DFT results

* Co3CuAl4 (space group P4/mmm), (110) facet, 10.0 Å slab: DFT-PBEsol surface energy 2.15 J/m2
* WTiMo2S8 (space group P3m1), Mo-site Nb (Nb_{Mo}) (site 1 of 2), substituted fraction x = 1/6: r²SCAN-L density of states within about 0.4 eV of the Fermi level 0.233 states/eV per atom
* Pb5S2Se3 (space group Immm), neutral Se vacancy defect (Vac_{Se}) (site 1 of 2), 30 atoms per supercell, pure elements as reference: PET-OMAD-S (machine-learned potential) formation energy 2.21 eV
* CsRbC2O2 (space group Cmcm): DFT-PBEsol volume 19.6 Å³/atom
* CrSbS3 (space group Pnma), P substituting for S (next to 2 Cr and 1 Sb), 1 in 24: DFT-r2SCAN lattice constant a 8.853 Å, lattice constant b 3.646 Å, lattice constant c 12.88 Å, mean distance from the doped site to its 3 nearest neighbours 2.519 Å, change in volume per atom -0.411 %
* CdHgS2 (space group Pna2_1), (100) facet, 10.8 Å slab: DFT (LDA) theoretical smallest direct gap 0.856 eV
* IrGe2 (space group C2/m), neutral Ir vacancy defect (Vac_{Ir}), Ge-rich limit, 36-atom supercell: PET-MAD-S 1.6 (machine-learned potential) formation energy 1.21 eV
* CoAu2Zn5 (space group I4/mmm), (100) facet, 3.9 Å slab: DFT-HSE06 work function 4.33 eV
* LaF2I (space group R-3m), neutral F vacancy defect (Vac_{F}) (6-fold site), periodic cell with 32 atoms: r²SCAN+D3(BJ) mean outward shift of the defect site's first shell of neighbours -0.086 Å, largest shift of a host atom 0.169 Å
* SrCa3Zn2 (space group P4mm), (110) surface, 5.3 Å film: optPBE-vdW work function 2.93 eV
* Sc3FeC3 (space group Cmcm), neutral Fe vacancy defect (Vac_{Fe}), periodic cell with 28 atoms: HISS density of states within about 0.4 eV of the Fermi level 0.188 states/eV per atom, spin polarisation near the Fermi level 91.73 %, net spin moment of the cell 4 μB, largest spin moment on one atom 2.002 μB
* HfZrN2 (space group Pmmn), (010) surface, 6.8 Å film: PET-OMat-S (machine-learned potential) surface energy 1.15 J/m2
* BaGaAl (space group P4/nmm), Hg substituting for Ga, 1 in 8: DFT-HSE06 theoretical gap between filled and empty levels 0.000 eV
* BaRuIrAs2 (space group I-4m2), (100) facet, 8.2 Å slab: DFT-PBEsol density of states within about 0.2 eV of the Fermi level 0.642 states/eV per atom
* Ni2Si (space group Pmmn), (010) facet, 9.4 Å slab: MGGAC work function 5.11 eV [lab value: Ni2Si (Pnma): work function = 4.9 eV]
* scheelite-type BaWO4, Ba-site Ce (Ce_{Ba}), substituted fraction x = 1/4: DFT-PBEsol net spin moment of the cell 2 μB, largest spin moment on one atom 1.073 μB